Computed values

[DFT (r2SCAN)] amorphous indium gallium zinc oxide with an atomic ratio of In:Ga:Zn = 10:1:1, O atom (bonded to 3 In and 1 Ga; 2.98 Å from the defect) at interstitial H (charge +1; as a hydroxyl; nearest metals Zn at 2.5 Å, In at 2.7 Å, In at 2.8 Å, In at 2.8 Å and In at 3.4 Å) (remark: such values missed their lab check; a learned potential made the glass): ¹⁷O NMR quadrupolar coupling parameter C_Q = -2.42 MHz, EFG asymmetry parameter η = 0.55
[DFT (r2SCAN)] a-In2O3, O atom (bonded to 3 In at 2.06 to 2.35 Å), sample 5, generated by quenching, no defect introduced (remark: such values missed their lab check; a learned potential made the glass): ¹⁷O NMR quadrupolar coupling parameter C_Q = 4.82 MHz, EFG asymmetry parameter η = 0.32
[DFT (r2SCAN)] amorphous InGaZnO4 (cooled at 3 K/ps), O atom (neighbours Ga at 1.85 Å (which has 4 O), Zn at 1.90 Å (3 O), In at 2.15 Å (5 O); 2.75 Å from the defect) at an O vacancy holding one H (charge +1; as H on metal; the missing O was bonded to 1 In, 1 Ga and 1 Zn; nearest metals Ga at 1.9 Å, Zn at 1.9 Å, In at 2.2 Å, Ga at 3.5 Å and Ga at 3.5 Å) (remark: such values missed their lab check; a learned potential made the glass): ¹⁷O NMR quadrupolar coupling parameter C_Q = 5.28 MHz, EFG asymmetry parameter η = 0.33
[HSE06 on r2SCAN geometries] amorphous indium gallium zinc oxide with an atomic ratio of In:Ga:Zn = 3:2:1, O atom (bonded to 2 In and 2 Ga; 4.00 Å from the defect) at an O vacancy with one H 6.8 Å away (charge +1; as H on metal; the missing O was bonded to 2 In, 1 Ga and 1 Zn; the metals nearest to the vacant site are Zn at 1.9 Å, In at 1.9 Å, Ga at 2.3 Å, In at 2.5 Å and In at 3.4 Å) (remark: such values missed their lab check; a learned potential made the glass; includes a lasting rearrangement of the glass): ¹⁷O NMR quadrupolar coupling parameter C_Q = -3.55 MHz
[DFT (r2SCAN)] amorphous indium gallium zinc oxide with an atomic ratio of In:Ga:Zn = 2:3:1, O atom (bonded to 1 In and 2 Ga at 1.81 to 2.12 Å), sample 4, generated by quenching, no defect introduced (remark: such values missed their lab check; a learned potential made the glass): ¹⁷O NMR quadrupolar coupling parameter C_Q = 4.69 MHz, EFG asymmetry parameter η = 0.26
[HSE06 on r2SCAN geometries] amorphous indium gallium zinc oxide with an atomic ratio of In:Ga:Zn = 3:1:1, O atom (bonded to 1 In, 2 Ga and 1 Zn; 3.35 Å from the defect) at an O vacancy (charge +2; the missing O was bonded to 1 In, 1 Ga and 1 Zn; nearest metals In at 2.1 Å, Ga at 2.1 Å, Zn at 2.4 Å, In at 3.2 Å and Ga at 3.3 Å) (remark: such values missed their lab check; a learned potential made the glass; the sign means little, as η is near 1): ¹⁷O NMR quadrupolar coupling parameter C_Q = 1.97 MHz
[LAK on r2SCAN geometries] amorphous indium gallium zinc oxide with an atomic ratio of In:Ga:Zn = 1:3:2, O atom (bonded to 2 Ga and 1 Zn; 2.84 Å from the defect) at interstitial H (charge +1; as a hydroxyl; nearest metals Zn at 2.3 Å, Ga at 2.3 Å, Zn at 2.8 Å, Ga at 2.9 Å and Ga at 3.0 Å) (remark: such values missed their lab check; a learned potential made the glass; includes a lasting rearrangement of the glass): ¹⁷O NMR quadrupolar coupling parameter C_Q = 5.41 MHz
[DFT (r2SCAN)] a-Ga2O3, O atom (bonded to 3 Ga; 2.86 Å from the defect) at an O vacancy holding one H (charge +1; as H on metal; the missing O was bonded to 3 Ga; nearest metals Ga at 1.9 Å, Ga at 2.2 Å, Ga at 2.2 Å, Ga at 3.2 Å and Ga at 3.4 Å) (remark: such values missed their lab check; a learned potential made the glass): ¹⁷O NMR quadrupolar coupling parameter C_Q = 5.76 MHz, EFG asymmetry parameter η = 0.13
[HSE06 on r2SCAN geometries] a-In-Zn-O (cation ratio In:Zn = 1:5), O atom (bonded to 4 Zn at 1.92 to 1.98 Å), sample 3, generated by quenching, no defect introduced (remark: such values missed their lab check; a learned potential made the glass; the sign means little, as η is near 1): ¹⁷O NMR quadrupolar coupling parameter C_Q = -2.33 MHz
[HSE06 on r2SCAN geometries] amorphous In-Ga oxide (In:Ga = 3:1), O atom (bonded to 4 In at 2.10 to 2.28 Å), defect-free, quenched sample 6 (remark: such values missed their lab check; a learned potential made the glass): ¹⁷O NMR quadrupolar coupling parameter C_Q = 2.86 MHz
[HSE06 on r2SCAN geometries] amorphous indium gallium zinc oxide with an atomic ratio of In:Ga:Zn = 2:1:3, O atom (bonded to 1 In, 1 Ga and 2 Zn; 3.67 Å from the defect) at interstitial H (charge -1; as a hydroxyl; nearest metals Zn at 2.3 Å, In at 2.5 Å, Zn at 2.6 Å, In at 2.8 Å and In at 2.8 Å) (remark: such values missed their lab check; a learned potential made the glass; it may ionize in a larger cell; metals trap two of the electrons, and in HSE06 such forms are almost never as stable as charge +1; the sign means little, as η is near 1): ¹⁷O NMR quadrupolar coupling parameter C_Q = 3.20 MHz
[HSE06 on r2SCAN geometries] amorphous Ga-Zn oxide (Ga:Zn = 1:1), O atom (bonded to 2 Ga and 1 Zn; 2.92 Å from the defect) at an O vacancy with one H 2.5 Å away (charge -1; as H on metal; the missing O was bonded to 1 Ga and 2 Zn; the metals nearest to the vacant site are Ga at 1.6 Å, Zn at 1.7 Å, Zn at 2.2 Å, Ga at 2.9 Å and Ga at 3.3 Å) (remark: such values missed their lab check; a learned potential made the glass; metals trap two of the electrons; the sign means little, as η is near 1): ¹⁷O NMR quadrupolar coupling parameter C_Q = 4.45 MHz
[DFT (r2SCAN)] a-Ga-Zn-O (cation ratio Ga:Zn = 2:1), O atom (bonded to 2 Ga and 1 Zn at 1.83 to 1.99 Å), sample 6, generated by quenching, no defect introduced (remark: such values missed their lab check; a learned potential made the glass): ¹⁷O NMR quadrupolar coupling parameter C_Q = 5.91 MHz, EFG asymmetry parameter η = 0.06
[DFT (r2SCAN)] amorphous indium gallium zinc oxide with an atomic ratio of In:Ga:Zn = 5:1:6, O atom (bonded to 3 In at 2.06 to 2.12 Å), sample 7, generated by quenching, no defect introduced (remark: such values missed their lab check; a learned potential made the glass): ¹⁷O NMR quadrupolar coupling parameter C_Q = 5.05 MHz, EFG asymmetry parameter η = 0.29
[DFT (r2SCAN)] amorphous In-Ga oxide (In:Ga = 2:1), O atom (bonded to 3 In and 1 Ga at 1.87 to 2.31 Å), defect-free, quenched sample 3 (remark: such values missed their lab check; a learned potential made the glass; the sign means little, as η is near 1): ¹⁷O NMR quadrupolar coupling parameter C_Q = 2.85 MHz, EFG asymmetry parameter η = 0.95
[LAK on r2SCAN geometries] amorphous indium gallium zinc oxide with an atomic ratio of In:Ga:Zn = 1:2:1, O atom (bonded to 3 Ga; 3.76 Å from the defect) at interstitial H (charge +1; as a hydroxyl; nearest metals Ga at 2.4 Å, Ga at 2.4 Å, Zn at 2.6 Å, Zn at 2.7 Å and In at 2.8 Å) (remark: such values missed their lab check; a learned potential made the glass): ¹⁷O NMR quadrupolar coupling parameter C_Q = 5.95 MHz
[DFT (r2SCAN)] a-In-Ga-O (cation ratio In:Ga = 1:5), O atom (bonded to 3 Ga at 1.86 to 2.03 Å), sample 6, generated by quenching, no defect introduced (remark: such values missed their lab check; a learned potential made the glass): ¹⁷O NMR quadrupolar coupling parameter C_Q = 4.12 MHz, EFG asymmetry parameter η = 0.27
[HSE06 on r2SCAN geometries] amorphous indium gallium zinc oxide with an atomic ratio of In:Ga:Zn = 1:4:1, O atom (bonded to 1 In, 1 Ga and 1 Zn; 2.69 Å from the defect) at interstitial H (charge -1; as H on metal; nearest metals Ga at 1.8 Å, In at 1.9 Å, Ga at 2.8 Å, Ga at 3.0 Å and Zn at 3.2 Å) (remark: such values missed their lab check; a learned potential made the glass; usually not the lowest form at this charge): ¹⁷O NMR quadrupolar coupling parameter C_Q = 2.85 MHz
[DFT (r2SCAN)] a-In-Zn-O (cation ratio In:Zn = 5:1), O atom (bonded to 3 In and 1 Zn; 3.90 Å from the defect) at interstitial H (charge -1; as H on metal; nearest metals In at 1.8 Å, In at 2.3 Å, In at 2.5 Å, In at 3.1 Å and In at 3.1 Å) (remark: such values missed their lab check; a learned potential made the glass; usually not the lowest form at this charge; includes a lasting rearrangement of the glass): ¹⁷O NMR quadrupolar coupling parameter C_Q = 3.72 MHz, EFG asymmetry parameter η = 0.42
[HSE06 on r2SCAN geometries] a-In-Ga-O (cation ratio In:Ga = 1:2), O atom (bonded to 2 In and 2 Ga; 3.95 Å from the defect) at an O vacancy (charge +2; the missing O was bonded to 2 In and 2 Ga; nearest metals Ga at 2.3 Å, In at 2.4 Å, Ga at 2.4 Å, In at 2.4 Å and Ga at 3.3 Å) (remark: such values missed their lab check; a learned potential made the glass): ¹⁷O NMR quadrupolar coupling parameter C_Q = -3.42 MHz
[HSE06 on r2SCAN geometries] amorphous indium gallium zinc oxide with an atomic ratio of In:Ga:Zn = 4:1:1, O atom (neighbours Ga at 1.96 Å (which has 5 O), In at 2.19 Å (6 O), In at 2.19 Å (5 O), In at 2.32 Å (7 O); 3.99 Å from the defect) at an O vacancy with one H 2.6 Å away (charge -1; as H on metal; the missing O was bonded to 3 In and 1 Zn; the metals nearest to the vacant site are Ga at 1.7 Å, In at 1.7 Å, In at 2.5 Å, In at 2.9 Å and Zn at 3.2 Å) (remark: such values missed their lab check; a learned potential made the glass; metals trap two of the electrons, and in HSE06 such forms are almost never as stable as charge +1; the sign means little, as η is near 1): ¹⁷O NMR quadrupolar coupling parameter C_Q = -2.39 MHz, EFG asymmetry parameter η = 0.94
[DFT (r2SCAN)] a-Ga-Zn-O (cation ratio Ga:Zn = 1:5), O atom (bonded to 4 Zn; 3.36 Å from the defect) at an O vacancy holding one H (charge +1; as H on metal; the missing O was bonded to 1 Ga and 3 Zn; nearest metals Zn at 1.9 Å, Ga at 2.0 Å, Zn at 2.0 Å, Zn at 2.4 Å and Zn at 3.1 Å) (remark: such values missed their lab check; a learned potential made the glass): ¹⁷O NMR quadrupolar coupling parameter C_Q = -1.20 MHz, EFG asymmetry parameter η = 0.75
[DFT (r2SCAN)] amorphous In-Ga oxide (In:Ga = 1:1), O atom (bonded to 3 In and 1 Ga at 1.88 to 2.56 Å), defect-free, quenched sample 7 (remark: such values missed their lab check; a learned potential made the glass): ¹⁷O NMR quadrupolar coupling parameter C_Q = 3.71 MHz, EFG asymmetry parameter η = 0.29
[HSE06 on r2SCAN geometries] a-Ga-Zn-O (cation ratio Ga:Zn = 5:1), O atom (bonded to 3 Ga; 3.63 Å from the defect) at interstitial H (charge +1; as a hydroxyl; nearest metals Ga at 2.5 Å, Ga at 2.6 Å, Ga at 3.1 Å, Ga at 3.4 Å and Ga at 3.5 Å) (remark: such values missed their lab check; a learned potential made the glass): ¹⁷O NMR quadrupolar coupling parameter C_Q = 6.22 MHz